Pt₃V [Pm-3m], W_Pt, 1 of 24 replaced by DFT (r2SCAN) => density of states within about 0.4 eV of the Fermi energy 0.891 states/eV per atom, spin polarization P close to the Fermi level 51.54 %, maximum spin magnetic moment on a single atom 1.846 μ_B
As₂MnSc₃Zr₃ [P31m], Mn_As⁰, periodic cell with 27 atoms by hybrid DFT (HSE06) => density of states within about 0.4 eV of the Fermi energy 0.671 states/eV per atom, spin polarization P close to the Fermi level 22.20 %, total spin moment ms of the cell 7.145 μ_B, maximum spin magnetic moment on a single atom 4.111 μ_B
NbPtCu4 [F-43m], neutral Pt vacancy, 24-atom cell by rMS-RPBEl (remark: doubtful: the average over energy may be far from the value at the Fermi level itself, and can even change the other way) => density of states within about 0.4 eV of the Fermi energy 0.508 states/eV per atom
MgZr5ScSn [Amm2] by AM05 => density of states within about 0.4 eV of the Fermi energy 1.063 states/eV per atom
Ca2Ag4Al5 [Fmmm], neutral Ca interstitial, 33-atom cell by vdW-DF2 => density of states within about 0.4 eV of the Fermi energy 0.365 states/eV per atom
C54 TiSi2 [Fddd] by r2SCAN-L => density of states within about 0.4 eV of the Fermi energy 0.369 states/eV per atom
A15 niobium-germanium by DFT (LDA) => density of states within about 0.4 eV of the Fermi energy 1.103 states/eV per atom
Ca₃GeN [Pm-3m] by DFT-PBEsol => density of states within about 0.4 eV of the Fermi energy 0.669 states/eV per atom